Calculated properties

According to r2SCAN+rVV10, InP(110) (initially clean) + 4.1 HCl(ads) per nm² (cell area 1.47 nm²) (remark: from a provisional projection) has a mean H-P ICOHP (added H bonded to 1 P) of -6.53 eV and a mean H-P bond order ICOBI (added H bonded to 1 P) of 0.95.